First-principles data

Calculations on a sheet of AgBr with DFT (PBE) yield an electron affinity χ of 4.5 eV.
Calculations on an isolated sheet of BiSbSeTe$_2$ with vdW-DF (remark: doubtful) yield an electron affinity χ of 4.5 eV.
With DFT-LDA, we obtain for an isolated sheet of MoSeTe (in-plane strain: +2.4%, biaxial) (remark: doubtful) an electron affinity χ of 4.6 eV.
Calculations on a sheet of MnFeP2S6 with DFT (PBEsol) yield an electron affinity χ of 4.5 eV.